Task: estimate the r2SCAN result for a neutral P vacancy in YCo2P2 (space group P-3m1) (30-atom cell).
Answer: mean outward shift of the defect site's first shell of neighbours 0.067 Å and largest shift of a host atom 0.112 Å

Q: What does r2SCAN give for neutral Al on the Ga site (4-fold site) in Al4Ga3ZnBa2 (space group P-4m2, no. 115) (30-atom simulation cell)?
A: The mean outward shift of the defect site's first shell of neighbours is 0.031 Å and the largest shift of a host atom is 0.072 Å.

Task: estimate the r2SCAN result for neutral Sn on the Pd site (site 4 of 5) in SnPd14Sb (space group P4/mmm, no. 123) (32-atom simulation cell).
Answer: mean outward shift of the defect site's first shell of neighbours 0.011 Å and largest shift of a host atom 0.026 Å

Task: estimate the r2SCAN result for a neutral Rh-site vacancy (site 3 of 3) in PdRh4Sr2Sb3 (space group P-4m2, no. 115) (30-atom simulation cell).
Answer: mean outward shift of the defect site's first shell of neighbours -0.242 Å and largest shift of a host atom 0.657 Å

Q: What does r2SCAN+D3(BJ) give for a neutral Se-site vacancy (site 2 of 5) in Pt3HfS3Se5 (space group Cm, no. 8) (24-atom simulation cell)?
A: The mean outward shift of the defect site's first shell of neighbours is 0.090 Å and the largest shift of a host atom is 0.145 Å.

Task: estimate the HSE06 result for neutral In on the Al site (site 3 of 6) in Al6InP4As3 (space group R3m, no. 160) (42-atom simulation cell).
Answer: mean outward shift of the defect site's first shell of neighbours 0.136 Å and largest shift of a host atom 0.150 Å

Task: estimate the r2SCAN result for a neutral Au-on-Ni antisite in ScNi4Au (space group F-43m) (24-atom cell).
Answer: mean outward shift of the defect site's first shell of neighbours 0.081 Å and largest shift of a host atom 0.093 Å

Q: What does r2SCAN give for a neutral Cs-site vacancy in ordered Cs0.5Li0.5I (space group Immm, no. 71) (32-atom simulation cell)?
A: The mean outward shift of the defect site's first shell of neighbours is 0.034 Å and the largest shift of a host atom is 0.245 Å.

Q: What does r2SCAN give for a neutral La vacancy in LaN2 (space group I4/mmm) (24-atom cell)?
A: The mean outward shift of the defect site's first shell of neighbours is 0.035 Å and the largest shift of a host atom is 0.082 Å.

Q: What does r2SCAN give for a neutral Zn-site vacancy (site 2 of 3) in Zn5HgTe6 (space group P-4m2, no. 115) (24-atom simulation cell)?
A: The mean outward shift of the defect site's first shell of neighbours is -0.081 Å and the largest shift of a host atom is 0.127 Å.

Q: What does r2SCAN+D3(BJ) give for a neutral S-site vacancy (site 5 of 8) in Mo2WTaS8 (space group Pm, no. 6) (24-atom simulation cell)?
A: The mean outward shift of the defect site's first shell of neighbours is -0.014 Å and the largest shift of a host atom is 0.034 Å.

Q: What does r2SCAN give for neutral As on the S site (site 4 of 4) in seligmannite PbCuAsS3 (24-atom simulation cell)?
A: The mean outward shift of the defect site's first shell of neighbours is 0.090 Å and the largest shift of a host atom is 0.145 Å.

Q: What does r2SCAN give for a neutral P-site vacancy in Ir5Y2P2 (space group P4/mmm, no. 123) (36-atom simulation cell)?
A: The mean outward shift of the defect site's first shell of neighbours is -0.052 Å and the largest shift of a host atom is 0.100 Å.

Q: What does r2SCAN give for a neutral Zr-site vacancy in Nb5ZrN6 (space group R32, no. 155) (48-atom simulation cell)?
A: The mean outward shift of the defect site's first shell of neighbours is 0.033 Å and the largest shift of a host atom is 0.068 Å.

Q: What does PBEsol give for a neutral O-site vacancy (site 1 of 4) in TiHf2N2O3 (space group Amm2, no. 38) (48-atom simulation cell)?
A: The mean outward shift of the defect site's first shell of neighbours is 0.010 Å and the largest shift of a host atom is 0.045 Å.

Q: What does r2SCAN give for a neutral O vacancy in La9In3O2 (space group P-3m1) (28-atom cell)?
A: The mean outward shift of the defect site's first shell of neighbours is 0.034 Å and the largest shift of a host atom is 0.083 Å.

Task: estimate the r2SCAN+rVV10 result for a neutral Se-site vacancy (site 2 of 4) in Pt2SnHfSe8 (space group C2/m, no. 12) (24-atom simulation cell).
Answer: mean outward shift of the defect site's first shell of neighbours -0.183 Å and largest shift of a host atom 1.150 Å

Q: What does HSE06 give for a neutral O-site vacancy (2-fold site) in Pb2K2Ge2O7 (space group P-3, no. 147) (26-atom simulation cell)?
A: The mean outward shift of the defect site's first shell of neighbours is -0.460 Å and the largest shift of a host atom is 0.460 Å.

Q: What does r2SCAN give for a neutral Ca-site vacancy in Cu4CaSi3 (space group P4/mmm, no. 123) (32-atom simulation cell)?
A: The mean outward shift of the defect site's first shell of neighbours is -0.020 Å and the largest shift of a host atom is 0.072 Å.

Q: What does r2SCAN give for a neutral Sn vacancy (site 2 of 2) in SnSi3C2Ge2 (space group P3m1) (48-atom cell)?
A: The mean outward shift of the defect site's first shell of neighbours is -0.143 Å and the largest shift of a host atom is 2.361 Å.

Task: estimate the r2SCAN result for a neutral Rh-site vacancy (next to 2 Ni and 10 Rh) in NiRh7 (space group Fm-3m, no. 225) (32-atom simulation cell).
Answer: mean outward shift of the defect site's first shell of neighbours -0.017 Å and largest shift of a host atom 0.019 Å

Q: What does r2SCAN give for a neutral Si-site vacancy (site 1 of 4) in Nb5Ti5Si6 (space group Cm, no. 8) (48-atom simulation cell)?
A: The mean outward shift of the defect site's first shell of neighbours is 0.013 Å and the largest shift of a host atom is 0.230 Å.

Q: What does r2SCAN give for a neutral Sc-site vacancy (site 2 of 2) in SnSc4C2Se (space group P-6m2, no. 187) (32-atom simulation cell)?
A: The mean outward shift of the defect site's first shell of neighbours is 0.153 Å and the largest shift of a host atom is 0.153 Å.

Task: estimate the r2SCAN result for neutral Fe on the Al site (site 3 of 3) in Al3Ir4Fe (space group P4/mmm, no. 123) (32-atom simulation cell).
Answer: mean outward shift of the defect site's first shell of neighbours 0.007 Å and largest shift of a host atom 0.007 Å

Q: What does r2SCAN give for neutral In on the Ga site in Ga4InCuO8 (space group F-43m, no. 216) (28-atom simulation cell)?
A: The mean outward shift of the defect site's first shell of neighbours is 0.136 Å and the largest shift of a host atom is 0.181 Å.

Task: estimate the r2SCAN result for neutral Al on the Mg site in Al4MgCa (space group F-43m, no. 216) (48-atom simulation cell).
Answer: mean outward shift of the defect site's first shell of neighbours -0.018 Å and largest shift of a host atom 0.031 Å

Task: estimate the r2SCAN result for a neutral Co-on-Sc antisite in ScNbCo2Sb2 (space group Pmn21) (24-atom cell).
Answer: mean outward shift of the defect site's first shell of neighbours -0.043 Å and largest shift of a host atom 0.088 Å

Q: What does r2SCAN give for a neutral Nb-site vacancy (site 3 of 3) in RhNb7 (space group R-3m, no. 166) (32-atom simulation cell)?
A: The mean outward shift of the defect site's first shell of neighbours is -0.078 Å and the largest shift of a host atom is 0.128 Å.

Q: What does r2SCAN give for neutral Y on the Mn site in MnYSi (space group Pnma, no. 62) (24-atom simulation cell)?
A: The mean outward shift of the defect site's first shell of neighbours is 0.158 Å and the largest shift of a host atom is 0.175 Å.

Task: estimate the r2SCAN result for a neutral Sc vacancy (next to 3 As and 3 Te) in Sc6GeAs2Te3 (space group P-1) (36-atom cell).
Answer: mean outward shift of the defect site's first shell of neighbours 0.020 Å and largest shift of a host atom 0.065 Å

Q: What does r2SCAN give for a neutral Ba-site vacancy in AuAgBa2As2 (space group P-6m2, no. 187) (24-atom simulation cell)?
A: The mean outward shift of the defect site's first shell of neighbours is -0.025 Å and the largest shift of a host atom is 0.108 Å.

Task: estimate the HSE06 result for a neutral Si vacancy in Rb2SiAs2 (space group Ibam) (30-atom cell).
Answer: mean outward shift of the defect site's first shell of neighbours -0.323 Å and largest shift of a host atom 0.495 Å